When an O atom (bonded to 1 Ga and 2 Zn; 2.83 Å from the defect) at an O vacancy holding one H (charge -1; as H on metal; the missing O was bonded to 1 Ga and 3 Zn; nearest metals Ga at 1.8 Å, Zn at 1.9 Å, Zn at 2.5 Å, Zn at 2.9 Å and Zn at 3.3 Å) in amorphous indium gallium zinc oxide with an atomic ratio of In:Ga:Zn = 2:1:3 is calculated with LAK on r2SCAN geometries (remark: such values missed their lab check; a learned potential made the glass; it may ionize in a larger cell; metals trap two of the electrons, and in HSE06 such forms are almost never as stable as charge +1), the ¹⁷O QCC (C_Q) is 3.54 MHz. When an O atom (bonded to 1 In and 3 Zn; 2.88 Å from the defect) at an O vacancy (charge +2; the missing O was bonded to 1 Ga and 3 Zn; nearest metals Ga at 2.0 Å, Zn at 2.1 Å, Zn at 2.7 Å, Zn at 2.8 Å and Ga at 3.4 Å) in amorphous indium gallium zinc oxide with an atomic ratio of In:Ga:Zn = 1:3:6 is calculated with LAK on r2SCAN geometries (remark: such values missed their lab check; a learned potential made the glass), the ¹⁷O QCC (C_Q) is -1.16 MHz.